Computed values

trigonal C3 Si2 Ti1 [P3m1], 15 GPa by PET-OMAD-S (machine-learned potential) -> mean phonon thermal conductivity κ_ph at a temperature of 300 K 123.2 W/(m·K), κ_L (⊥ c, 300 K) 158.4 W/(m·K), lattice thermal conductivity parallel to c (300 K) 52.76 W/(m·K), isotopically pure lattice thermal conductivity κ_pure at 300 K, averaged over x, y and z 139.0 W/(m·K)
orthorhombic Ba1 Ca1 La2 O5 [Immm] by vdW-DF-cx (remark: doubtful) -> hole effective mass (harmonic mean over directions) 0.964 mₑ
wurtzite ZnSe [P63mc], +1% uniaxial strain along [1-100] by EV93 -> calculated minimum direct band gap 1.977 eV [experiment: unstrained ZnSe (wurtzite, P63mc): band gap = 2.8 eV]
orthorhombic In5 Sb3 Se3 [Pmm2] by PET-OMat-S (machine-learned potential) -> ΔE_f -0.27 eV per atom
Zr2S3Se [Pm] by TASK -> hole effective mass (harmonic mean over directions) 0.854 mₑ
hexagonal Ir3 V1 [P6_3/mmc] by DFT-HSE06 (remark: doubtful: it includes the strain energy of another functional's geometry) -> ΔE_f -0.61 eV per atom
orthorhombic In1 La1 Si1 Sn1 [Pmmm], in the LaInGaSn lattice by DFT-HSE06 (remark: doubtful) -> mean Fermi speed 7.667 10⁵ m/s
orthorhombic Al1 B1 Ga1 P3 [Imm2] by DFT-PBEsol -> bulk modulus K 104 GPa
orthorhombic ordered Ba0.75Sr0.25O2 [Immm] by DFT-HSE06 -> calculated band gap E_g 4.04 eV
V4CrFe [P4/mmm] by DFT-r2SCAN -> a 2.888 Å, unit-cell parameter c 8.807 Å, crystal density 7.046 g/cm3, mean nearest-neighbour (NN) spacing 2.491 Å, shortest Fe nearest-neighbour distance 2.489 Å, distance from iron to the furthest atom in its first coordination sphere 2.489 Å
rhombohedral Ag3 As1 O4 [R3c] by DFT-r2SCAN (remark: without LO-TO splitting) -> highest-frequency Γ mode without LO–TO splitting 785 cm^-1
trigonal Ag1 Cd1 La1 Sb2 [P3m1], 2 GPa by DFT-HSE06 -> volume change -3.321 %
HfWN [P31m] by DFT-PBEsol -> DOS near E_F (about ±0.2 eV) 0.296 states/eV per atom, G_VRH 155.8 GPa, Young's modulus (Voigt–Reuss–Hill average) 393.7 GPa, C11 485.7 GPa, C12 142.6 GPa, C13 195.2 GPa
Hg4SSeTe2 [I-42m], +1.2% uniaxial strain along [110] by DFT-PBEsol -> calculated band gap E_g 0.00 eV
tetragonal Ca2 Cd1 Te5 Zn2 [I-4m2] by MS-PBEl -> mean atomic volume 36.5 Å3/atom
monoclinic Be1 Mn3 S4 [Cm] by DFT-r2SCAN -> net magnetization 0.00 μB/atom
trigonal Ga2 Mg1 O6 Sn1 [P-3m1] by rVV10 -> bulk modulus K 91 GPa
orthorhombic Cs1 F7 Lu1 Y1 [Amm2] by DFT-PBEsol -> lowest zone-center optical phonon frequency (negative if imaginary) 49.79 cm^-1, mean high-frequency relative permittivity 2.347, n_avg (long-wavelength limit, mean over directions) 1.532
monoclinic F1 O3 Se1 Tl1 [P2_1/m] by DFT-r2SCAN -> crystal density 5.981 g/cm3, mean nearest-neighbour (NN) spacing 1.875 Å, a 4.448 Å, b-axis length 7.077 Å, unit-cell parameter c 6.273 Å, angle β between the conventional lattice vectors a and c 99.86 deg
monoclinic Au2 Cl1 Cs3 H1 Rb1 [Pm] by PET-OMat-S (machine-learned potential) -> mean atomic volume 43.9 Å3/atom
Y6InAgZn4 [I4/mmm] by DFT-HSE06 -> mean atomic volume 23.9 Å3/atom
tetragonal Ag1 Ba1 Sr1 [I4mm] by DFT-r2SCAN -> DOS near E_F (about ±0.2 eV) 1.014 states/eV per atom, free-carrier plasma energy averaged over all directions 3.475 eV, in-plane Drude plasma frequency 3.461 eV, Drude plasma energy ħω_p along the c axis 3.504 eV, orientation-averaged ρλ product 18.66 10⁻¹⁶ Ω m², (ρλ)_ab 17.56 10⁻¹⁶ Ω m²
Ca2Au3Si [Pmm2] by PET-OMAD-S (machine-learned potential) -> lowest zone-center optical phonon frequency (negative if imaginary) 47.07 cm^-1
Ag2Hg2P2Se5S3 [P1] by DFT-r2SCAN -> ΔE_f -0.23 eV per atom